Ti2NbSi2 [P4/mbm] was studied in SevenNet-l3i5 (machine-learned potential), where its lowest zone-centre optic mode frequency (negative when imaginary) equals 112.2 cm⁻¹.
cesium rubidium telluride (CsRbTe) [F-43m, #216] was studied in PET-OMAD-S (machine-learned potential), where its lowest zone-centre optic mode frequency (negative when imaginary) equals 61.71 cm⁻¹.
Within SevenNet-l3i5 (machine-learned potential), cobalt bismuth sulfide (CoBiS) [Pmn2₁, #31] (biaxially strained by +2.25% in the (010) plane) is found to have a lowest zone-centre optic mode frequency (negative when imaginary) of 60.69 cm⁻¹.
CrCdAlF6 [P312] was studied in HSE06, where its lowest zone-centre optic mode frequency (negative when imaginary) equals -59.88 cm⁻¹.
Within PET-OMAD-S (machine-learned potential), Cu₂SiSe₃ [Imm2, #44] is found to have a lowest zone-centre optic mode frequency (negative when imaginary) of 55.79 cm⁻¹.
Within LDA, rubidium scandium telluride (RbScTe₂) [P6₃/mmc, #194] is found to have a lowest zone-centre optic mode frequency (negative when imaginary) of 34.77 cm⁻¹.
BaPdLi₂ intermetallic [R-3m, #166] was studied in PBEsol, where its lowest zone-centre optic mode frequency (negative when imaginary) equals -38.43 cm⁻¹.
In₅AlSb₅As [P3m1, #156] was studied in PBEsol, where its lowest zone-centre optic mode frequency (negative when imaginary) equals 23.09 cm⁻¹, its Tr(κ_L)/3 at room temperature equals 8.762 W/(m·K), its lattice thermal conductivity κ_⊥ (normal to c) at room temperature equals 9.640 W/(m·K) and its mean κ_lat of the monoisotopic crystal at room temperature equals 8.802 W/(m·K).
Within r²SCAN, CdZnSnSe4 [I-4] (+1% biaxial strain in the (001) plane) is found to have a lowest zone-centre optic mode frequency (negative when imaginary) of 58.80 cm⁻¹, a mean electronic dielectric constant ε_∞ of 6.945 and a polarization-averaged long-wavelength refractive index of 2.635.
ScInW2N6 [Pm] (-2% biaxial strain in the (100) plane) was studied in SevenNet-0 (machine-learned potential), where its lowest zone-centre optic mode frequency (negative when imaginary) equals 43.74 cm⁻¹.
La2Ag2SiZn [P3m1] was studied in PBEsol, where its lowest zone-centre optic mode frequency (negative when imaginary) equals 64.84 cm⁻¹.
Mg6Hf2ZrIn3 [C2/m] (at 8 GPa) was studied in PBEsol, where its lowest zone-centre optic mode frequency (negative when imaginary) equals 84.10 cm⁻¹.